Calculated properties

fluorinated monoclinic ZrO2(-111), with 18.0 F per nm², reaction Zr* + 4 F* + HNMe2(g) → Zr vacancy + ZrF3(NMe2)(g) + HF(g) at a top Zr atom (originally bonded to already come out onto the surface, 6.4 Å from its site, and has 6 F), in a rebuilt form of the surface, 1.33 nm² cell
functional: ωB97M-V//r2SCAN+rVV10
remark: r2SCAN+rVV10 missed its lab check on which materials etch; the surface has many rebuilt forms, and lower ones may exist; the surface is metastable, as it has a lower form
overall reaction energy per atom removed: 3.68 eV

HfF4(s) [C2/c], etch reaction HfF4(s) + 2 Hhfac(g) → HfF2(hfac)2(g) + 2 HF(g)
functional: r2SCAN+rVV10
overall reaction energy per atom removed: 2.20 eV

ZnCl2(s) [Pna21], etch reaction ZnCl2(s) + CH3OH(g) → ZnCl(OCH3)(g) + HCl(g)
functional: RPBE//r2SCAN+rVV10
remark: only r2SCAN+rVV10 has a lab check's verdict
overall reaction energy per atom removed: 1.46 eV

fluorinated β-Ga2O3(010), with 11.6 F per nm², reaction Ga* + 3 F* + 2 SiI4(g) → Ga vacancy + GaFI2(g) + 2 SiFI3(g) at a top Ga atom (originally bonded to 3 F and 2 O), 1.37 nm² cell
functional: RPBE//r2SCAN+rVV10
remark: r2SCAN+rVV10 missed its lab check on which materials etch; the surface is metastable, as it has a lower form
overall reaction energy per atom removed: 0.06 eV

bulk AlF3 [R-3c], etch reaction AlF3(s) + 2 NH3(g) → AlF(NH2)2(g) + 2 HF(g)
functional: HSE06-D3(BJ)//r2SCAN+rVV10
remark: only r2SCAN+rVV10 has a lab check's verdict
overall reaction energy per atom removed: 4.90 eV

amorphous Al2O3 with 7.2 F/nm², reaction Al* + 3 F* + pyridine(g) → Al vacancy + AlF3(py)(g) (py = pyridine) at a top Al atom (originally bonded to 2 O and 2 F), 1.11 nm² surface cell
functional: RPBE//r2SCAN+rVV10
remark: not checked against measurements; one patch of a glass that a learned potential made; the surface is metastable, as it has a lower form
overall reaction energy per atom removed: 0.22 eV

(100) HfF4, reaction Hf* + 4 F* + CF3COOH(g) → Hf vacancy + HfF3(CF3COO)(g) + HF(g) at a top Hf atom (originally bonded to 6 F), 1.52 nm² surface cell
functional: r2SCAN+rVV10
remark: this method missed its lab check on which materials etch
overall reaction energy per atom removed: 3.89 eV

fluorinated monoclinic HfO2(-111) surface at a F coverage of 18.3 nm⁻², reaction Hf* + 4 F* + CH3OH(g) → Hf vacancy + HfF3(OCH3)(g) + HF(g) at a top Hf atom (originally bonded to already come out onto the surface, 6.3 Å from its site, and has 6 F), restructured surface, 1.31 nm² supercell
functional: RPBE//r2SCAN+rVV10
remark: r2SCAN+rVV10 missed its lab check on which materials etch; the surface has many rebuilt forms, and lower ones may exist; the surface is metastable, as it has a lower form
overall reaction energy per atom removed: 1.46 eV

LaF3(s) [P-3c1], etch reaction LaF3(s) + 2 NH3(g) → LaF3(NH3)2(g)
functional: ωB97M-V//r2SCAN+rVV10
remark: only r2SCAN+rVV10 has a lab check's verdict
overall reaction energy per atom removed: 2.92 eV

(-111) surface of β-ZrF4, reaction Zr* + 4 F* + 2 Hacac(g) → Zr vacancy + ZrF2(acac)2(g) + 2 HF(g) at a top Zr atom (originally bonded to 6 F), 1.80 nm² surface cell
functional: RPBE//r2SCAN+rVV10
remark: r2SCAN+rVV10 missed its lab check on which materials etch
overall reaction energy per atom removed: 0.83 eV

clean (-111) facet of m-HfO2, reaction Hf* + 4 Hacac(g) → Hf vacancy holding 4 H + Hf(acac)4(g) at a top Hf atom (originally bonded to 6 O), 1.31 nm² surface cell
functional: rev-vdW-DF2//r2SCAN+rVV10
remark: r2SCAN+rVV10 missed its lab check on which materials etch
overall reaction energy per atom removed: -2.09 eV

fluorinated anatase TiO2(101) at an F density of 10.3 per nm², reaction Ti* + 4 F* + 2 Sn(acac)2(g) → Ti vacancy + TiF2(acac)2(g) + 2 SnF(acac)(g) at a top Ti atom (originally bonded to 4 O and 2 F), 1.16 nm² surface cell
functional: rev-vdW-DF2//r2SCAN+rVV10
remark: r2SCAN+rVV10 missed its lab check on which materials etch
overall reaction energy per atom removed: 2.45 eV

InF3(s) [R-3c], etch reaction InF3(s) + CO(g) → InF3(CO)(g)
functional: r2SCAN+rVV10
overall reaction energy per atom removed: 3.11 eV

clean wurtzite ZnO(10-10) surface, reaction Zn* + 2 HCl(g) + CO(g) → Zn vacancy holding 2 H + ZnCl2(CO)(g) at a top Zn atom (originally bonded to 3 O), 1.34 nm² surface cell
functional: r2SCAN+rVV10
remark: not checked against measurements
overall reaction energy per atom removed: -1.34 eV

YF3(010), reaction Y* + 3 F* + HI(g) → Y vacancy + YF2I(g) + HF(g) at a top Y atom (originally bonded to 8 F), 1.66 nm² cell
functional: r2SCAN+rVV10
remark: this method missed its lab check on which materials etch
overall reaction energy per atom removed: 6.57 eV

solid Ir [Fm-3m], etch reaction Ir(s) + 2 HCOOH(g) → Ir(HCOO)2(g) + H2(g)
functional: RPBE//r2SCAN+rVV10
remark: only r2SCAN+rVV10 has a lab check's verdict
overall reaction energy per atom removed: 3.74 eV

MgCl2(10-14), reaction Mg* + 2 Cl* + pyridine(g) → Mg vacancy + MgCl2(py)(g) (py = pyridine) at a top Mg atom (originally bonded to 5 Cl), 1.56 nm² cell
functional: HSE06-D3(BJ)//r2SCAN+rVV10
remark: not checked against measurements
overall reaction energy per atom removed: 1.97 eV

NiCl2(10-14), reaction Ni* + 2 Cl* + 2 NH3(g) → Ni vacancy + NiCl2(NH3)2(g) at a top Ni atom (originally bonded to 5 Cl), 1.44 nm² cell
functional: RPBE//r2SCAN+rVV10
remark: not checked against measurements; another spin state is close in energy
overall reaction energy per atom removed: -0.45 eV

In2O3(s) [Ia-3], etch reaction 1/2 In2O3(s) + 3 HCl(g) + 2 THF(g) → InCl3(THF)2(g) + 1.5 H2O(g)
functional: RPBE//r2SCAN+rVV10
remark: only r2SCAN+rVV10 has a lab check's verdict
overall reaction energy per atom removed: -2.09 eV

fluorinated bixbyite Y2O3(111) with 3.1 F/nm², reaction Y* + 3 F* + 2 CH4(g) → Y vacancy + YF(CH3)2(g) + 2 HF(g) at a top Y atom (originally bonded to 3 O and 3 F), 1.94 nm² surface cell
functional: HSE06-D3(BJ)//r2SCAN+rVV10
remark: r2SCAN+rVV10 missed its lab check on which materials etch
overall reaction energy per atom removed: 13.82 eV

GaF3(s) [R-3c], etch reaction GaF3(s) + Hacac(g) → GaF2(acac)(g) + HF(g)
functional: rev-vdW-DF2//r2SCAN+rVV10
remark: only r2SCAN+rVV10 has a lab check's verdict
overall reaction energy per atom removed: 1.30 eV

ZnF2(110) with one added ZnF2 unit, reaction Zn* + 2 F* + 2 Al(CH3)3(g) → Zn(CH3)2(g) + 2 AlF(CH3)2(g) at the added Zn atom (originally bonded to 5 F), 1.65 nm² cell
functional: rev-vdW-DF2//r2SCAN+rVV10
remark: r2SCAN+rVV10 missed its lab check on which materials etch
overall reaction energy per atom removed: -0.73 eV